Formula & Case & Theory & Remark & Total spin magnetic moment (q = 0) [Bohr magnetons] & Shortest bond distance from the H atom, to a neighbouring O, charge state 0 [angstrom] & IAO charge of the H atom, charge state 0 [e] & Maximum Hirshfeld spin moment on a single atom (C), charge state 0 [Bohr magnetons] \\
\hline
H interstitial near the interface of SiO₂ on the (0001) and (000-1) faces of 4H-SiC, model 3 & 2.0 Å into the amorphous SiO2 from interface 2, the C face, (000-1), of 4H-SiC against SiO2, bonded to 1 C at charge +1, bonded to 1 C at charge -1 & HSE06 & one site in one model; its rebonding leaves an atom further out short of a bond; the H stays a proton, with its electrons on the stack's own atoms & 1 & 0.961 & 0.41 & 0.60 \\